DFT results

compound & space group & theory & conduction-band effective mass [m_e] \\
\hline
ordered W0.5Mo0.5SSe & P3m1 & PBE+D3(BJ) & 0.55 \\
GaAl5As6 & Cm & optB88-vdW & 0.12 \\
HgZn5S6 & P3m1 & DFT-PBE & 0.14 \\
ordered Ba0.5Sr0.5ZrO3 & P4/mmm & DFT-PBEsol & 0.48 \\